First-principles data

When the (1 0 0) surface plane of CuZr8 (No. 139) (film thickness 4.7 Å) is calculated with HSE06 hybrid DFT, the vacuum work function is 3.38 eV.
We ran r2SCAN meta-GGA on a slab cut parallel to the (110) plane of InCuRhZr (approx. thickness 9 Å, Ag instead of the outermost Cu) and found that its vacuum work function is 4.11 eV.
When the (1 0 0) surface plane of GaZn2CuSr (No. 44) (film thickness 8.5 Å) is calculated with DFT (PBEsol), the vacuum work function is 3.48 eV.
We ran r2SCAN meta-GGA on the (1 0 0) surface plane of MoNb6 (No. 12) (film thickness 10.2 Å) and found that its vacuum work function is 3.94 eV.
When the (1 0 0) surface plane of Al4Nb2La (No. 139) (film thickness 10.5 Å) is calculated with HSE03, the vacuum work function is 4.26 eV.
When the (0 1 0) surface plane of Al5Zn2Sr (No. 71) (film thickness 11.0 Å) is calculated with r²SCAN+SOC, the vacuum work function is 4.14 eV.
When the (100) surface of Fe2Pt2Ni3 (C2/m) (4.1 Å film) is calculated with BEEF-vdW, the vacuum work function is 4.91 eV.
We ran BEEF-vdW on the (10-10) surface plane of AlZnAg2Y4 (No. 166) (film thickness 4.4 Å) and found that its vacuum work function is 3.36 eV.
We ran HISS on the (1 0 1) surface plane of RhNb2 (No. 140) (film thickness 4.0 Å) and found that its vacuum work function is 4.12 eV.
We ran BEEF-vdW on the (0 1 0) surface plane of Y6CSe3S2 (No. 12) (film thickness 5.8 Å) and found that its vacuum work function is 3.15 eV.
When the (1 0 0) surface plane of TiHf5N5 (No. 12) (film thickness 4.7 Å) is calculated with optB88-vdW, the vacuum work function is 3.61 eV.
We ran BEEF-vdW on the (0 0 1) surface plane of AuMg2Ba (No. 63) (film thickness 8.4 Å) and found that its vacuum work function is 3.34 eV.